DFT results

The (11-20) surface plane of SrHfSb2 in #166 (d_slab = 8.4 Å) was studied in GGA-PBEsol, where its E_surf equals 0.83 J/m2.

Within HSE06, the (11-20) surface plane of Sr2AsCl in #166 (d_slab = 8.9 Å) is found to have an E_surf of 0.66 J/m2.

Within HSE06, the (010) surface plane of Ba2SrReO6 in #12 (d_slab = 6.0 Å) (remark: doubtful: it includes the strain energy of another functional's geometry) is found to have an E_surf of 0.72 J/m2.

Within BEEF-vdW, the (001) surface plane of Ti2TaNb8 in #12 (d_slab = 12.3 Å) (remark: doubtful: it includes the strain energy of another functional's geometry) is found to have an E_surf of 2.33 J/m2.

The (100) surface plane of YPdAs in #62 (d_slab = 10.4 Å) was studied in PET-OMAD-S (machine-learned potential), where its E_surf equals 1.28 J/m2.

Within HSE06, the (001) surface of Sr3Si2As4 in C2/c (12.4 Å film) (remark: doubtful: it includes the strain energy of another functional's geometry) is found to have an E_surf of 0.44 J/m2.

Within LDA, the (100) surface plane of Hf3Zr2Mn in #65 (d_slab = 7.3 Å) (remark: doubtful: it includes the strain energy of another functional's geometry) is found to have an E_surf of 1.94 J/m2.

Within LDA, the (100) surface plane of Ba3MgGe2 in #72 (d_slab = 11.5 Å) (remark: doubtful: it includes the strain energy of another functional's geometry) is found to have an E_surf of 0.71 J/m2.

The (110) surface plane of Sc8C2O in #12 (d_slab = 16.8 Å) was studied in LDA (remark: doubtful: it includes the strain energy of another functional's geometry), where its E_surf equals 1.56 J/m2.

Within BEEF-vdW, the (10-10) surface plane of CaAgBi in #186 (d_slab = 16.7 Å) (remark: doubtful: it includes the strain energy of another functional's geometry) is found to have an E_surf of 0.68 J/m2.

The (001) surface plane of CaAs2 in #62 (d_slab = 20.7 Å) was studied in GGA-PBEsol, where its E_surf equals 0.74 J/m2.

The (110) surface of MoCu in P4/mmm (7.2 Å film) was studied in r²SCAN, where its E_surf equals 2.31 J/m2.

The (110) surface plane of Fe3AlSi2 in #123 (d_slab = 5.8 Å) was studied in r²SCAN (remark: doubtful), where its E_surf equals 2.07 J/m2.

The (11-20) surface plane of BaMgAsH in #156 (d_slab = 4.5 Å) was studied in r²SCAN, where its E_surf equals 0.74 J/m2.

The (100) surface of Mo3CoNi2Si3 in Imm2 (7.4 Å film) was studied in GGA-PBEsol, where its E_surf equals 2.06 J/m2.

Within HSE06, the (110) surface plane of MgRu2Al3 in #123 (d_slab = 8.7 Å) (remark: doubtful: it includes the strain energy of another functional's geometry) is found to have an E_surf of 1.87 J/m2.

Within r2SCAN+rVV10, the (100) surface plane of CoCuAl in #11 (d_slab = 11.5 Å) (remark: doubtful: it includes the strain energy of another functional's geometry) is found to have an E_surf of 2.12 J/m2.

Within GGA-PBEsol, the (110) surface of Ag2SiAs2 in I-42d (9.6 Å film) is found to have an E_surf of 0.46 J/m2.

The (100) surface plane of CaRhCoP2 in #119 (d_slab = 5.8 Å) was studied in HSE06 (remark: doubtful: it includes the strain energy of another functional's geometry), where its E_surf equals 1.46 J/m2.

Within r2SCAN+D3(BJ), the (11-20) surface plane of CaPdCuZn in #160 (d_slab = 6.4 Å) is found to have an E_surf of 1.33 J/m2.

Within r2SCAN+rVV10, the (001) surface plane of CoPS in #14 (d_slab = 13.3 Å) is found to have an E_surf of 1.37 J/m2.

The (10-10) surface plane of Ba2Mg6Sn3 in #189 (d_slab = 22.7 Å) was studied in HSE06 (remark: doubtful: it includes the strain energy of another functional's geometry), where its E_surf equals 0.55 J/m2.

Within MACE-MPA-0 (machine-learned potential), the (11-20) surface plane of TaSnSe2 in #187 (d_slab = 6.8 Å) is found to have an E_surf of 0.69 J/m2.

The (100) surface plane of Hf2NiZnN in #129 (d_slab = 10.2 Å) was studied in HSE12 (remark: doubtful: it includes the strain energy of another functional's geometry), where its E_surf equals 1.66 J/m2.